ZrTa₂VN₄ (Cmmm, No. 65), at 3 GPa by PBE => net magnetic moment μ 0.03 μ_B/atom